[SevenNet-l3i5 (machine-learned potential)] Zr3Co2Cu (Cmmm): volume = 16 Å³ per atom
[GW (G0W0@PBE)] ZrSiS4 (I41/amd), at 4 GPa: calculated band gap = 2.6 eV
[r²SCAN] YNi3Si2 (P6/mmm): volume = 14 Å³ per atom
[GLLB-SC] C6H12S2 (P-1), at 1 GPa: calculated smallest direct gap = 3.921 eV
[r²SCAN] FeAg3F7 (Cmmm): density of states within about 0.4 eV of the Fermi level = 0.360 states/eV per atom, spin polarisation near the Fermi level = 55.40 %, largest spin moment on one atom = 4.246 μB
[r²SCAN] IrRh2Fe3Cu2 (Fmmm): magnetic moment = 1.5 μB per atom
[HSE] LuScRh2Te2 (P-4m2): calculated band gap = 0.5 eV
[LDA (VWN)] IrB2 (Pmmn), at 5 GPa: density of states within about 0.2 eV of the Fermi level = 0.268 states/eV per atom
[GFN1-xTB (tight binding)] Ge3Si2C (Cm), at 6 GPa: density of states within about 0.2 eV of the Fermi level = 0.049 states/eV per atom
[GGA-PBEsol] TiMnSe4 (C2/m): density of states within about 0.2 eV of the Fermi level = 0.386 states/eV per atom, spin polarisation near the Fermi level = 29.11 %, largest spin moment on one atom = 3.272 μB
[DFT-LDA] NbPd2Au (R-3m) (remark: doubtful: it includes the strain energy of another functional's geometry): formation energy = -0.2 eV per atom
[AM05] Cs3MoO3H3 (R3), on the lattice of Cs3MoO3F3: calculated smallest direct gap = 2.789 eV